Computed values

Co3Ag [Pmmn]
functional: DFT (PBEsol)
atomic volume: 12 Å^3/atom

Ag3CuIn3 [P63/mmc], (10-10) surface plane, thickness t = 14.4 Å
functional: r2SCAN meta-GGA
mean NN distance: 2.718 Å
extent of the slab's atomic coordinates along the surface normal: 12.83 Å
minimum nearest-neighbour distance: 2.673 Å

Au9AgIn2 [P4/mmm], substitutional Co impurity at the Au site (Co_Au) (site 2 of 4), 1/18 substitution
functional: r²SCAN+rVV10
density of states N(E) averaged over approximately E_F ± 0.4 eV: 0.311 states/eV per atom
spin polarization around the Fermi energy: -5.65 %
total spin magnetic moment of the cell: 1.938 Bohr magnetons
maximum site-projected spin moment: 1.963 Bohr magnetons

NbCu2Zn3 [P4/mmm], (110) surface plane, thickness t = 8.0 Å
functional: GAM
remark: doubtful: it includes the strain energy of another functional's geometry
γ_surf: 1.7 J/m2

indium antimonide-IV [Cmcm], substitutional Mn impurity at the In site (Mn_In) (site 2 of 2), 1/12 substitution
functional: AM05
remark: doubtful: it includes the strain energy of another functional's geometry
substitutional energy: 1.2 eV

ScNi9In2 [R-3m], substitutional Lu impurity at the Sc site (Lu_Sc), 1/4 substitution
functional: r2SCAN meta-GGA
lattice parameter a: 4.805 Å
cell parameter along the c axis: 23.46 Å
average of the 20 shortest interatomic distances from the doping site: 3.025 Å
volume change per atom: 0.381 %

MoAl5 [R-3c], substitutional Au impurity at the Mo site (Au_Mo), 1/8 substitution
functional: HSE06 hybrid DFT
substitutional energy: 2.4 eV

FeIr8 [I4/mmm]
functional: DFT (PBEsol)
atomic volume: 14 Å^3/atom

AuInBi [C2/m]
functional: r²SCAN+SOC
density of states N(E) averaged over approximately E_F ± 0.4 eV: 0.381 states/eV per atom

NiSn6Bi [C2/m], (110) surface plane, thickness t = 17.1 Å
functional: r²SCAN+rVV10
γ_surf: 0.7 J/m2

CsNa2Li3Bi2 [P3m1]
functional: r2SCAN meta-GGA
compression modulus: 14 GPa

InSnBr3 [R-3]
functional: HSE06 hybrid DFT
calculated band gap: 2.5 eV

Fe2IrRh6 [C2/m]
functional: PBEsol+DMFT
long-time d-shell moment in the paramagnet (maximum over sites): 2.177 Bohr magnetons
largest instantaneous d-shell magnetic moment: 2.629 Bohr magnetons

ScCoSn4 [Fmmm], substitutional Fe impurity at the Co site (Fe_Co), 1/4 substitution
functional: WC
density of states N(E) averaged over approximately E_F ± 0.4 eV: 0.582 states/eV per atom
spin polarization around the Fermi energy: -5.54 %
total spin magnetic moment of the cell: 0.848 Bohr magnetons
maximum site-projected spin moment: 1.543 Bohr magnetons

Ga2PSb [P1], substitutional Cd impurity at the Ga site (Cd_Ga) (site 4 of 6), 1/12 substitution
functional: r²SCAN+D3(BJ)
remark: doubtful: it includes the strain energy of another functional's geometry
substitutional energy: 1.0 eV

Rb2LiCoCl6 [P-3m1]
functional: DFT (PBEsol)
compression modulus: 13 GPa

Heusler TiPd2In, (110) surface plane, thickness t = 9.0 Å
functional: MS-B86bl
density of states N(E) averaged over approximately E_F ± 0.2 eV: 0.825 states/eV per atom

Sr3MnN3 [P63/m], (0001) surface plane, thickness t = 10.4 Å
functional: DFT (PBEsol)
density of states N(E) averaged over approximately E_F ± 0.2 eV: 0.428 states/eV per atom
spin polarization around the Fermi energy: 75.89 %
maximum site-projected spin moment: 1.043 Bohr magnetons

InS2 [C2/m]
functional: rVV10
compression modulus: 38 GPa

Y2PdGa [P4/mmm], (110) surface plane, thickness t = 9.9 Å
functional: HISS
remark: doubtful
density of states N(E) averaged over approximately E_F ± 0.2 eV: 0.464 states/eV per atom

GaAl2As2Sb [P1], neutral Ga on the As site (Ga_As) (site 2 of 4), 48 atoms/cell
functional: DFT (PBEsol)
remark: doubtful
total spin magnetic moment of the cell: 0.500 Bohr magnetons
maximum site-projected spin moment: 0.064 Bohr magnetons

LuO2 [C2/m], (010) surface plane, thickness t = 5.3 Å
functional: r²SCAN+SOC
electron affinity χ: 1.5 eV

BeCd4Te5 [Imm2]
functional: SevenNet-l3i5 (machine-learned potential)
ΔH_f: -0.4 eV atom⁻¹

cobalt phosphosulfide [Pca21]
functional: SevenNet-0 (machine-learned potential)
atomic volume: 13 Å^3/atom

Ta2W5MoN8 [P1], C substituting for N (site 8 of 8), 1 in 16
functional: DFT (PBEsol)
substitutional energy: 0.1 eV

RhIn2 [P-62m]
functional: DFT (PBEsol)
ΔH_f: -0.3 eV atom⁻¹

chromium aluminum carbide [R3m], substitutional vanadium impurity at the Cr site (site 2 of 2), 1/14 substitution
functional: OFR2
density of states N(E) averaged over approximately E_F ± 0.4 eV: 0.838 states/eV per atom

YTaN2 [P63/mmc]
functional: r2SCAN meta-GGA
atomic volume: 12 Å^3/atom

manganese selenide [I-4m2], substitutional Al impurity at the Mn site (Al_Mn), 1/16 substitution
functional: HSE06 hybrid DFT
remark: doubtful: the moment doesn't fit the electron count, so bands are partly filled on this k-mesh
calculated widest gap in the density of states around E_F: 2.964 eV
calculated HOMO-LUMO gap: 0.000 eV
total spin magnetic moment of the cell: 4.75 Bohr magnetons
maximum site-projected spin moment: 4.446 Bohr magnetons
expt.: undoped MnSe (NaCl type, Fm-3m): band gap 2.5 eV

Sr3Ga8 [C2/m], substitutional Cd impurity at the Ga site (Cd_Ga) (site 2 of 4), 1/24 substitution
functional: HSE06 hybrid DFT
substitutional energy: 0.6 eV

Ca3Ag2Zn7 [R-3m]
functional: SevenNet-0 (machine-learned potential)
atomic volume: 20 Å^3/atom

LaIr2Al2, (100) film, about 8 Å thick (on the ordered crystal's own axes), with In for the outermost Al
functional: DFT (PBEsol)
mean NN distance: 2.586 Å
geometric thickness (center to center of the outermost atoms): 7.566 Å
minimum distance d_min from a substitution site to any atom in the rest of the slab: 2.644 Å